First-principles data

hafnium silicate in I41/amd, No. 141, Si vacancy, charge +1, spin 3/2, about Cs symmetry, nucleus: O with 1 O at 1.31 Å and 2 Hf at 2.21 to 2.84 Å, 6.54 Å from the atom with the most spin by DFT-HSE06 (remark: this charge is never the stable one; a lower, rearranged state exists; the state is in doubt; the ground state is unsure) → ¹⁷O isotropic hyperfine coupling constant -14.4 MHz, axial component of the ¹⁷O hyperfine tensor, (A∥ − A_iso)/2 -30.6 MHz, site spin magnetisation (Voronoi-cell integration) 0.526 electrons, s contribution to the site's PAW-sphere spin magnetisation 0.009 electrons, local p-channel spin population (PAW-sphere projection) 0.435 electrons
silicon, Zr interstitial defect, charge 0, spin 1, about C3v symmetry, nucleus: Si with 4 Si at 2.33 to 2.49 Å and 1 Zr at 2.82 Å, 2.82 Å from the atom with the most spin, mean of 3 alike by DD-PBE0 on HSE06 geometries (remark: the ground state is unsure; not fully relaxed; the isotropic part lacks core polarization) → isotropic part of the ²⁹Si hyperfine tensor 2.20 MHz, A_dip(²⁹Si) (A∥ = A_iso + 2A_dip) -2.01 MHz
ruthenium in P63/mmc, No. 194, Ru vacancy diffusion, self-diffusion by DFT-r2SCAN → Q with thermal equilibrium vacancies 5.16 eV
amorphous HfO2 with 6.7 OH per nm², reaction [C4H9N]H* + HfCp(NMe2)3 → [C4H9N]Hf(C5H5)(NMe2)2* + HNMe2 (HfCp(NMe2)3 = (cyclopentadienyl)tris(dimethylamido)hafnium) at a full inhibitor layer of butylamine (bound by BuNH2 + OH* → C4H10N* + H2O; 4.2 per nm²), 1.19 nm² cell, gas at 10 Pa by transition-state theory on ωB97M-V//r2SCAN+rVV10 (remark: not checked against measurements; a higher saddle may lie on the way; one patch of a glass that a learned potential made; with estimated vibrations) → log10 of the net turnover frequency in s⁻¹ at 150 °C, neglecting competing reactions -30.3, log10 of the net turnover frequency in s⁻¹ at 250 °C, neglecting competing reactions -25.8, log10 of the net turnover frequency in s⁻¹ at 350 °C, neglecting competing reactions -22.8
the reaction 19 Mo(s) + MoH2Cp2(g) → 10 Mo2C(s) + 6 H2(g) by r2SCAN+rVV10//rev-vdW-DF2 (remark: this method missed its lab check, putting depositions too far uphill) → electronic reaction energy ΔEr -6.01 eV, thermodynamic driving force as ΔG of reaction at 200 °C, each gas at 1 bar -10.07 eV, thermodynamic driving force as ΔG of reaction at 300 °C, each gas at 1 bar -10.64 eV, thermodynamic driving force as ΔG of reaction at 400 °C, each gas at 1 bar -11.23 eV
gas-phase EI fragmentation pathway Mo(CO)(NH3) + e⁻ → [Mo(CO)]⁺ + NH3 + 2e⁻ by CCSD(T)//ωB97X-D3(BJ) (remark: not checked against measurements) → 0 K thermochemical threshold energy 7.47 eV
W-substituted SnO2 (P42/mnm, 3.12% of the Sn sublattice, dopant concentration 8.6×10²⁰ cm⁻³), periodic array of neutral dopants, at the undoped r2SCAN lattice, no spin-orbit coupling by TASK on r2SCAN geometries (remark: not checked against measurements; dopant states pin the Fermi level, so the carrier count is an estimate) → mean energy of the second-lowest majority-spin W d level in the conduction band (above the valence band edge) 3.83 eV, bottom of the second-lowest majority-spin W d level in the conduction band (above the valence band edge) 3.83 eV, top of the second-lowest majority-spin W d level in the conduction band (above the valence band edge) 3.84 eV, filling of the second-lowest majority-spin W d level in the conduction band 0.0 %, share on W of the second-lowest majority-spin W d level in the conduction band 75 %
CH3CCN(CH3)CH3 adsorbed on the Al/Ni termination of NiAl(110) by detailed balance with unit sticking on rev-vdW-DF2 (remark: this method missed its lab check on binding energies) → log₁₀ of the desorption rate coefficient in s⁻¹ at 200 °C -3.6, log₁₀ of the desorption rate coefficient in s⁻¹ at 300 °C 0.5, log₁₀ of the desorption rate coefficient in s⁻¹ at 400 °C 3.3
titanium in P63/mmc, No. 194, Ti vacancy diffusion, self-diffusion by DFT-r2SCAN → Q with thermal equilibrium vacancies 2.84 eV
the reaction CH3C(C)CH2* → CH3C(C)CH* + H* on Ni(111) by harmonic transition-state theory on RPBE//rev-vdW-DF2 → log10(kf/s⁻¹) at 200 °C 8.4, log10(kf/s⁻¹) at 300 °C 9.3, log10(kf/s⁻¹) at 400 °C 9.9, log₁₀(k_−1/s⁻¹), reverse step, per site with θ = 1 for each reacting adsorbate, T = 300 °C 8.1
CsCl-structured IrAl(110) dosed with 4.0 Cl atoms per nm² at random positions and annealed, mean of 2 samples, 101 Å² surface cell by r2SCAN + Boltzmann transport (remark: this method missed its lab check on pure metals; a wider cell would probably scatter more) → drift-momentum loss fraction 1 − p on electron scattering (specular = 0) 0.425, one surface's contribution to (ρ − ρ0)d in a thick film, averaged over all current directions 18.48 μΩ cm nm, thickness-normalized surface resistivity contribution, Δρ·t per surface, thick film, [001] current direction 11.87 μΩ cm nm, thickness-normalized surface resistivity contribution, Δρ·t per surface, thick film, [1-10] current direction 24.86 μΩ cm nm
hydroxylated α-cristobalite SiO2(101) (single silanols, 4.9 OH/nm²), band of the torsion of OH bonded to Si (mixed with the Si-O stretch of OH bonded to Hf and Si; one mode per cell) at the reacting site before the step Hf-O-H* + SiH3(NiPr2) → Hf-O-SiH3* + HNiPr2 (earlier: HfCl4 binds at O-H and loses Cl as HCl, then H2O replaces the grafted group's Cl with OH, releasing HCl (three times)), 1.6 nm² cell by r2SCAN+rVV10 → band composition (share of the assigned motion) 29 %
Ge-Si bond rupture by the OH⁻ anion in aqueous media for the native-oxide-capped SiGe cluster model Ge(OSiH3)3-SiH3, 3 further explicit waters, etchant at 1 mol/L, associative path by PBE0-D3(BJ)/SMD//B3LYP-D4 (remark: this method missed its lab check) → Gibbs free energy of the reactant complex relative to the separated reactants at 25 °C 39.2 kJ mol⁻¹, free energy of intermediate 1 (adduct) at 25 °C with respect to the separated reactants -4.1 kJ mol⁻¹, ΔG_TS2 relative to the free reactants (Ge-Si breaking, T = 25 °C) 94.9 kJ mol⁻¹, Gibbs free energy change at 25 °C from the separated reactants to the second intermediate, with the bond broken and a new group bonded to the central atom 90.1 kJ mol⁻¹, Gibbs energy ΔG of transition state 3 (hydrogen transfer step) with respect to infinitely separated reactants at 25 °C 86.9 kJ mol⁻¹, G(product complex) − G(separated reactants) at 25 °C -28.7 kJ mol⁻¹
copper in Fm-3m, No. 225, substitutional-interstitial F-N pair (F on the Cu site), 108-site supercell by DFT-r2SCAN (remark: not checked against measurements) → maximum binding energy among the configurations examined (attraction positive) 0.337 eV
tetragonal (P42/nmc) Hf0.5Zr0.5O2:Mn with Mn at a cation-site fraction of 3.12% and compensating V_O at an O-site fraction of 1.56%, stress-free, one quasi-random Zr16Hf15MnO63 cell by DFT-PBEsol (remark: not checked against measurements) → orientationally averaged ε∞ 5.39
the first transition state in the aqueous cleavage of the Si-C bond of Si(OH)3-CH2SiH3 (a cluster model of SiC or SiCO) by water (helped by NH3), 3 further explicit waters, etchant at 1 mol/L, associative path; at this point: Si-O forms and H transfer by ωB97M-V/SMD//B3LYP-D4 → Wiberg bond index of the Si–C bond to the leaving group 0.74, charge of the central Si in Knizia's intrinsic atomic orbital scheme 1.77 e, leaving C atom charge (IAO) -1.11 e, Wiberg index of the developing Si···O bond 0.35
indium gallium zinc oxide in R3m, No. 160, Sc at the In position, ordered model, neutral, 1e20 defects/cm³, averaged over directions by r2SCAN + T-matrix and Boltzmann transport (remark: this method missed its lab check; the real, disordered material conducts heat much less well) → κph at T = 200 K 40.0 W/m-K, κph at T = 400 K 16.5 W/m-K, κph at T = 600 K 10.5 W/m-K
a-HfO2 on a-InGaZnO4, Hf atom (bonded to 7 O at 2.08 to 2.30 Å; 0.1 Å into the amorphous HfO2 from the interface) in a stack by PBEsol ΔSCF on HSE06 geometries (remark: atoms' shifts narrowly missed their lab check; one small model of the interface; the frozen core made Hf's shifts 21% too large in test molecules) → Hf 4f XPS peak shift towards higher binding energy from the average position inside the amorphous HfO2 -0.02 eV, initial-state Hf 4f CLS (vs. a-HfO2 interior average) -0.02 eV, final-state screening component of the Hf 4f XPS shift from the mean line in the bulk-like region of the amorphous HfO2 0.00 eV
gas-phase dissociative electron attachment e⁻ + In(OiPr)2 → In(OiPr)⁻ + OiPr by PBE0-D3(BJ)//ωB97X-D3(BJ) (remark: not checked against measurements) → 0 K thermochemical threshold energy 0.93 eV
aqueous conversion of [TiO(C4H2O4)(H2O)3] (distorted octahedral, singlet, ligand bound by 2 carboxyl O) to [TiO(C4H3O4)(OH)(H2O)3] (octahedral, singlet, ligand bound by 1 carboxyl O, protonated at carboxyl O), balanced by liquid water; ligand, in any protonation state: maleate by ωB97M-V/SMD//B3LYP-D4 with no outer waters (remark: not checked against measurements) → standard Gibbs energy difference (products − reactants) at 25 °C 14.2 kJ mol⁻¹
step c-[C(CH2CH3)(SiH3)CHCHCHCH](ad) → c-[C(CH2CH3)(SiH2)CHCHCHCH](ad) + H(ad) on the Si-terminated (011) facet of IrSi (b < a < c) by RPBE//rev-vdW-DF2 (remark: a much lower path may exist; it probably has a faster way to split; only an estimate, as no saddle converged) → forward activation barrier from the adsorbed reactant 1.44 eV, TS energy vs. gas-phase reactant 1.31 eV
gas-phase dissociation NbEtCl4⁻ → NbEtCl3⁻ + Cl by ωB97M-V//ωB97X-D3(BJ) (remark: not checked against measurements) → dissociation energy at 0 K 3.85 eV
Mo in Im-3m, randomly placed interstitial B atoms, 3.0 per 100 lattice sites by DFT-PBEsol → calculated density 10.3 g/cm³, ΔV/V0 vs. the defect-free crystal with equal site count (uncertainty ≥ 0.5 percentage points) 1.9 %
amorphous phase of In-Ga-Zn-O with 2:1:3 cation stoichiometry, Ga atom (neighbours O at 1.78, 1.84 and 1.91 Å; nearest metal In at 3.01 Å; 2.72 Å from the defect) with the most spin in its sphere at an O vacancy (charge +1; the missing O was bonded to 2 In, 1 Ga and 1 Zn; nearest metals In at 2.4 Å, In at 2.4 Å, Zn at 2.5 Å, Ga at 2.7 Å and Ga at 3.2 Å) by LAK on r2SCAN geometries (remark: not checked against measurements; a learned potential made the glass; it may ionize in a larger cell; the isotropic part lacks core polarization; this form is never the stable one in HSE06) → isotropic hyperfine coupling a_iso of gallium-69 850 MHz, ⁶⁹Ga hyperfine tensor eigenvalue closest to zero 800 MHz, intermediate-magnitude principal value of the ⁶⁹Ga hyperfine tensor 807 MHz, gallium-69 principal hyperfine parameter A of largest magnitude 944 MHz